First-principles data

At the r²SCAN level, Si₂(CN₂)N₂ [#36] shows an average volume per atom of 13.2 Å³/atom.
At the r²SCAN level, KZnH₂F [#62] shows a mass per unit volume of 2.58 g cm⁻³, a formation energy ΔEcp relative to the most competing phases of 133 meV per atom and a cohesive energy of the solid of 2.61 eV/atom.